Simulation summary

- Hg<sub>3</sub>Sb<sub>2</sub>Cl<sub>2</sub> (#2): rVV10 density 6.370 g/cm^3, mean nearest-neighbour distance 2.594 Å, a 4.749 Å, b 6.476 Å, unit-cell edge length c 8.548 Å, ⟨d<sub>NN</sub>⟩ for Cl 2.477 Å